hybrid DFT (HSE06) predicts that C₆H₁₀GdN₃O₁₁P₂ (space group C2/c, #15) has a theoretical smallest valence-to-conduction band separation at the same k-point of 4.94 eV.
hybrid DFT (HSE06) gives SrCaSb (space group I4/mmm, #139) a theoretical smallest valence-to-conduction band separation at the same k-point of 0.73 eV, a theoretical band gap with SOC of 0.59 eV and a theoretical smallest direct gap including spin–orbit coupling (SOC) of 0.74 eV.
hybrid DFT (HSE06) gives delta-Y2S3 (space group P21/m) a theoretical smallest valence-to-conduction band separation at the same k-point of 2.38 eV and a theoretical band gap with SOC of 2.38 eV. As measured, it has a band gap of 2.58 eV (monoclinic).
hybrid DFT (HSE06) gives Cs₄OF₂ (space group Pbam, #55) a theoretical smallest valence-to-conduction band separation at the same k-point of 3.36 eV and a theoretical band gap with SOC of 3.24 eV.
hybrid DFT (HSE06) gives C₁₃H₁₁Br₂NO (space group P1̄, #2) a theoretical smallest valence-to-conduction band separation at the same k-point of 2.59 eV and a theoretical band gap with SOC of 2.50 eV.
DFT (r2SCAN) predicts that RbTl2MgF5 (space group Immm) has a theoretical smallest valence-to-conduction band separation at the same k-point of 4.07 eV and a theoretical band gap with SOC of 3.86 eV.
hybrid DFT (HSE06) gives Tl4NpS4 (space group C2/m) a theoretical smallest valence-to-conduction band separation at the same k-point of 1.99 eV.
hybrid DFT (HSE06) gives Fr2ReBr6 (space group Fm-3m) a theoretical smallest valence-to-conduction band separation at the same k-point of 2.87 eV.
hybrid DFT (HSE06) gives MnV₂O₅ (space group Cmcm, #63) a theoretical smallest valence-to-conduction band separation at the same k-point of 2.12 eV.
hybrid DFT (HSE06) gives Fe₄O₃F₅ (space group Cmcm, #63) a theoretical smallest valence-to-conduction band separation at the same k-point of 1.61 eV.
hybrid DFT (HSE06) gives Pb2OF2 (space group P42/nmc) a theoretical smallest valence-to-conduction band separation at the same k-point of 4.09 eV, a theoretical band gap with SOC of 3.71 eV and a theoretical smallest direct gap including spin–orbit coupling (SOC) of 3.90 eV.
hybrid DFT (HSE06) predicts that KVO₂(HPO₄) (space group Pbca, #61) has a theoretical smallest valence-to-conduction band separation at the same k-point of 3.83 eV and a theoretical band gap with SOC of 3.83 eV.
r²SCAN+rVV10 gives C₃₆H₂₆S₄ (space group P1̄, #2) a theoretical smallest valence-to-conduction band separation at the same k-point of 1.10 eV.
hybrid DFT (HSE06) predicts that Cu₄TiS₄ (space group I4̄2m, #121) has a theoretical smallest valence-to-conduction band separation at the same k-point of 2.74 eV and a theoretical band gap with SOC of 2.37 eV.
hybrid DFT (HSE06) predicts that C5H6N4O (space group P21) has a theoretical smallest valence-to-conduction band separation at the same k-point of 3.26 eV and a theoretical band gap with SOC of 3.17 eV.
hybrid DFT (HSE06) predicts that Tl3PmAc2S6 (space group C2/m) (remark: 4f levels left out) has a theoretical smallest valence-to-conduction band separation at the same k-point of 2.81 eV, a theoretical band gap with SOC of 2.59 eV and a theoretical smallest direct gap including spin–orbit coupling (SOC) of 2.68 eV.
hybrid DFT (HSE06) predicts that KTlTeO₃ (space group P3̄, #147) has a theoretical smallest valence-to-conduction band separation at the same k-point of 3.72 eV, a theoretical band gap with SOC of 3.36 eV and a theoretical smallest direct gap including spin–orbit coupling (SOC) of 3.64 eV.
hybrid DFT (HSE06) gives NH₄H₂PO₃ (space group P2₁/c, #14) a theoretical smallest valence-to-conduction band separation at the same k-point of 8.43 eV and a theoretical band gap with SOC of 8.37 eV.
DFT (r2SCAN) gives MgPtO₃ (space group Cmcm, #63) a theoretical smallest valence-to-conduction band separation at the same k-point of 2.28 eV and a theoretical band gap with SOC of 1.98 eV.
hybrid DFT (HSE06) gives C₆H₁₂CuN₄OS₂ (space group Cc, #9) a theoretical smallest valence-to-conduction band separation at the same k-point of 3.64 eV.
hybrid DFT (HSE06) predicts that BaLaIO₆ (space group P312, #149) has a theoretical smallest valence-to-conduction band separation at the same k-point of 3.89 eV, a theoretical band gap with SOC of 3.89 eV and a theoretical smallest direct gap including spin–orbit coupling (SOC) of 3.89 eV.
DFT (r2SCAN) predicts that Na₂Li₂PdO₄ (space group C2/m, #12) has a theoretical smallest valence-to-conduction band separation at the same k-point of 1.51 eV.
hybrid DFT (HSE06) predicts that Cs₂KUBr₆ (space group Fm3̄m, #225) has a theoretical smallest valence-to-conduction band separation at the same k-point of 2.70 eV.
hybrid DFT (HSE06) gives MnSeO₃ (space group Pnma, #62) a theoretical smallest valence-to-conduction band separation at the same k-point of 4.77 eV.
hybrid DFT (HSE06) predicts that urusovite CuAlO(AsO₄) has a theoretical smallest valence-to-conduction band separation at the same k-point of 4.45 eV.
hybrid DFT (HSE06) predicts that Mg2Hg2RuO6 (space group C2/m) has a theoretical smallest valence-to-conduction band separation at the same k-point of 2.35 eV.
DFT (r2SCAN) gives HfAuAl (space group F4̄3m, #216) a theoretical smallest valence-to-conduction band separation at the same k-point of 0.99 eV and a theoretical band gap with SOC of 0.73 eV.
hybrid DFT (HSE06) gives CsBiCdTe₃ (space group Cmcm, #63) a theoretical smallest valence-to-conduction band separation at the same k-point of 1.50 eV, a theoretical band gap with SOC of 0.71 eV and a theoretical smallest direct gap including spin–orbit coupling (SOC) of 0.86 eV.
hybrid DFT (HSE06) gives C4H4O3N2 (space group P-1) a theoretical smallest valence-to-conduction band separation at the same k-point of 3.76 eV and a theoretical band gap with SOC of 3.65 eV.
r²SCAN+rVV10 predicts that Ag4GeTe3 (space group Cc) has a theoretical smallest valence-to-conduction band separation at the same k-point of 0.45 eV and a theoretical band gap with SOC of 0.26 eV.
hybrid DFT (HSE06) gives Tl₂ReCl₄F₂ (space group C2/m, #12) a theoretical smallest valence-to-conduction band separation at the same k-point of 2.85 eV.
hybrid DFT (HSE06) gives CaEu₂Po₃ (space group P3̄m1, #164) a theoretical smallest valence-to-conduction band separation at the same k-point of 1.75 eV.